Calculated properties

When In2PAs (P-4m2) is calculated with DFT-LDA (remark: doubtful: the gap is so narrow that the bands may be crossed or inverted), the calculated band gap is 0.1 eV. When SnGe3Si2N8 (Pm) (+1.6% axial strain along [010] at fixed cross-section) is calculated with HSE06@PBE, the calculated band gap is 3.5 eV.